Computed values

When B2 AuEr is calculated with BEEF-vdW, with its ensemble's spread, the formation enthalpy is -0.85 eV per atom.